r²SCAN gives the Mg-Ag compound Mg5Ag9 (Pmma) a bulk modulus of 79 GPa.

r2SCAN+U ΔSCF predicts that γ-Ca2SiO4 (Pnma) (site: Ca1) has a Stokes shift of Ce³⁺ of 0.47 eV.